{"formula": "K2Sb2SSe3", "sg": "P1", "xc": "r²SCAN", "volume [Å³/atom]": 33}
{"formula": "Zr2InN", "sg": "Cmcm", "xc": "r²SCAN", "volume [Å³/atom]": 17}